Calculated properties

Task: estimate the transition-state theory on r2SCAN+rVV10 result for the reaction C8H17S* + H2O → OctSH + OH* at a full inhibitor layer of 1-octanethiol (bound by OctSH → C8H17S* + ½ H2; 6.1 per nm²) on clean W(110) surface (1.48 nm² surface unit cell, gas-phase pressure of 10 Pa) (remark: this method missed its lab check on layers' densities and losses).
Answer: E_a,des of the gaseous product at 250 °C (Arrhenius) 1.22 eV, log10(ν_des / s⁻¹) of the gaseous product at 250 °C 20.7 and common logarithm of k_des in s⁻¹ for the volatile product at 250 °C 8.9

Q: What does transition-state theory on optB88-vdW//r2SCAN+rVV10 give for the reaction Ru(EtCp)2 → C14H17Ru* + H* (by C-H scission; Ru(EtCp)2 = bis(ethylcyclopentadienyl)ruthenium) at a full inhibitor layer of acetone (bound by acetone → C3H5O* + ½ H2; 4.4 per nm²), less one molecule per cell, on clean Ru(0001) surface (1.57 nm² surface unit cell, gas-phase pressure of 10 Pa) (remark: not checked against measurements; an unconfirmed saddle; assumes that the H is carried off; the inhibitors move aside, over an unknown barrier; with estimated vibrations)?
A: The log10(r_net / s⁻¹) per site at 150 °C, competing reactions neglected is 4.0, the log10(r_net / s⁻¹) per site at 250 °C, competing reactions neglected is 3.8 and the log10(r_net / s⁻¹) per site at 350 °C, competing reactions neglected is 3.2.

Q: What does optB88-vdW//r2SCAN+rVV10 give for the reaction O-H* + GaCl3 → O-GaCl2* + HCl at a full inhibitor layer of (dimethylamino)trimethylsilane (bound by SiMe3(NMe2) + H* → SiC3H9* + C2H7N; 2.8 per nm²) on amorphous SiO2 with 4.1 OH per nm² (1.45 nm² cell) (remark: not checked against measurements; includes a rearrangement of the surface; one patch of a glass that a learned potential made; the slab has a lower form)?
A: The E_TS relative to the separated reactants is 0.17 eV, the activation energy from the adsorbed state is 0.91 eV, the shift of the transition-state energy by the inhibitor, inhibited less uninhibited surface, each at its best site is 0.63 eV, the reaction energy before product desorption, relative to the separated reactants is 0.03 eV and the overall reaction energy, separated reactants to separated products is -0.08 eV.

Q: What does rev-vdW-DF2//r2SCAN+rVV10 give for the reaction Ru(EtCp)2 → Ru(EtCp)* + EtCp* (Ru(EtCp)2 = bis(ethylcyclopentadienyl)ruthenium) at a full inhibitor layer of 1,3-diisopropylimidazol-2-ylidene (bound by IiPr → IiPr*; 1.3 per nm²) on bare Cu(111) (1.48 nm² cell) (remark: not checked against measurements)?
A: The E_TS relative to the separated reactants is 2.48 eV, the activation energy from the adsorbed state is 3.16 eV and the reaction energy before product desorption, relative to the separated reactants is 2.00 eV.

Task: estimate the ωB97M-V//r2SCAN+rVV10 result for the reaction N-H* + MoCp2H2 → N-MoH(C5H5)2* + H2 (MoCp2H2 = bis(cyclopentadienyl)dihydridomolybdenum) at a full inhibitor layer of acetic acid (bound by AcOH + NH2* → C2H3O2* + NH3; 4.3 per nm²), less one molecule per cell, on amorphous Si3N4 film surface with NH2 and NH site densities of 4.3 and 4.3 nm⁻², respectively (surface cell area 1.16 nm²) (remark: not checked against measurements; its edge-sharing tetrahedra may be unusually reactive; one patch of a glass that a learned potential made; the slab has a lower form).
Answer: reaction energy before product desorption, relative to the separated reactants 0.71 eV and overall reaction energy, separated reactants to separated products 0.81 eV

Q: What does ωB97M-V//r2SCAN+rVV10 give for the reaction O-H* + Hf(MeCp)2Me(OMe) → O-Hf(MeCp)2(OMe)* + CH4 (Hf(MeCp)2Me(OMe) = methoxo(methyl)bis(methylcyclopentadienyl)hafnium) at a full inhibitor layer of ethanol (bound by EtOH + OH* → C2H5O* + H2O; 5.9 per nm²) on amorphous HfO2 with 6.7 OH per nm² (1.19 nm² cell) (remark: not checked against measurements; a surface atom is drawn up, over an unknown barrier; one patch of a glass that a learned potential made)?
A: The reaction energy before product desorption, relative to the separated reactants is -0.17 eV and the overall reaction energy, separated reactants to separated products is 0.06 eV.

Task: estimate the optB88-vdW//r2SCAN+rVV10 result for the reaction [C7H6O]* + Mo(CO)6 → [C7H6O]Mo(CO)5* + CO at a full inhibitor layer of benzaldehyde (bound by benzaldehyde → benzaldehyde*; 2.2 per nm²) on bare TiN(100) (1.78 nm² cell) (remark: not checked against measurements; other bonds change too).
Answer: reaction energy before product desorption, relative to the separated reactants 0.06 eV

Task: estimate the r2SCAN+rVV10 result for the reaction CoCp2 → C10H9Co* + H* (by C-H scission; CoCp2 = bis(cyclopentadienyl)cobalt) on clean Mo(110) surface (surface cell area 1.12 nm²) (remark: this method missed its lab check on barriers; crowded by its periodic images; the adsorbed molecule has a nearly broken bond).
Answer: activation energy from the adsorbed state 0.49 eV